Simulation summary

r²SCAN predicts that Mg at the Σ3 (110) twist grain boundary in bcc Mo (substituting for Mo, 1.19 solute atoms per nm²) (remark: the solute's site lies off the boundary plane) has a minimum Mg-Mo distance of 2.72 angstrom, a Bader charge of the Mg solute of 1.56 e and a change in grain boundary normal expansion with respect to the clean boundary of 0.00 angstrom. LAK ΔSCF on r2SCAN geometries predicts that a Ga atom (neighbours O at 1.87, 1.92, 2.02 and 2.12 Å; H at 1.63 Å; nearest metal In at 3.02 Å; 1.63 Å from the defect) at an O vacancy holding one H (charge +1; as H on metal; the missing O was bonded to 1 In and 2 Ga; nearest metals Ga at 1.6 Å, In at 2.5 Å, Ga at 2.8 Å, Ga at 2.8 Å and In at 3.2 Å) in amorphous In-Ga-Zn oxide (In:Ga:Zn = 2:3:1) (remark: not checked against measurements; a learned potential made the glass; includes a lasting rearrangement of the glass; without the cell's charged background, about 0.2 eV higher per unit of positive charge) has a core-electron binding energy shift ΔCEBE of Ga 2p from the Ga mean in the defect-free film of 0.15 eV. r²SCAN gives an O atom (bonded to 3 Zn; to 4 Zn without the defect; 3.97 Å from the defect) at an O vacancy with one H 3.9 Å away (charge -1; as H on metal; the missing O was bonded to 1 Ga and 3 Zn; the metals nearest to the vacant site are Zn at 1.5 Å, Zn at 1.6 Å, Zn at 1.8 Å, Zn at 2.0 Å and Zn at 3.3 Å) in amorphous GaZnO_x (Ga/Zn = 1/2) (remark: not checked against measurements; a learned potential made the glass; metals trap two of the electrons, and in HSE06 such forms are almost never as stable as charge +1; without the cell's charged background, about 0.2 eV higher per unit of positive charge; with the core hole its sign may differ) an initial-state oxygen 1s core-electron binding energy minus its mean value in the film without defects of -0.70 eV and an initial-state O 1s core-level shift (CLS) from the same atom's binding energy in the pristine structure of -0.35 eV. RPBE//r2SCAN+rVV10 gives the reaction H(surface) + HBr(g) → Br(surface) + H2(g) on Ge(110):H, one H on each top Ge atom, after substituting Br for 6.6 H per nm² (1.36 nm² supercell) (remark: r2SCAN+rVV10 missed its lab check on metals) a mean energy of reaction for building up this coverage from zero of -0.37 eV and a mean energy of reaction for raising the coverage from 4.4 per nm² to this value of -0.10 eV. r²SCAN gives a nitrogen substitutional on sulfur paired with a carbon substitutional on sulfur (N_S–C_S) in 2H-tungsten(IV) sulfide (P63/mmc) (2H polytype, at the measured lattice, charge -1, C3v symmetry, atom: the defect's C, with 1 N and 3 W as neighbours) a largest wavenumber from the one-atom partial Hessian (rest of the lattice frozen) of 743 cm⁻¹, an Einstein-oscillator wavenumber ν̃_E for one atom vibrating along its second-stiffest axis in an otherwise rigid lattice of 739 cm⁻¹ and a lowest principal Einstein frequency of the atom with the rest of the lattice held fixed of 570 cm⁻¹. harmonic transition-state theory on RPBE//rev-vdW-DF2 gives the reaction Rh(C2H4)2(Cp)* → Rh(C2H4)2* + (Cp)* on Rh(211) precovered with 11.2 H per nm² (1.78 nm² cell) (remark: no saddle, as the path falls straight to the products; may be too fast, as any rise to the separated fragments isn't counted) a log10 of the reactive sticking probability at 300 °C, assuming no blocking by the layer of -13.6. r²SCAN gives Ca on Ta's site in Ta4N3 (I4/mmm) (vacancy-ordered rock-salt structure, the lowest of the inequivalent sites) (remark: not checked against measurements; the ideal crystal is unstable in this method) a defect formation energy of dissolved Ca, chemical potentials fixed by bulk Ca and bulk Ta of -0.19 eV. PBEsol predicts that Co substituting for Si at the (211) twin boundary in C11b MoSi2 (one solute atom per 0.85 nm²) (remark: not checked against measurements) has a Rice-Wang change in work of separation per solute atom, solute at its most stable site on either fracture surface (negative if embrittling) of 1.21 eV.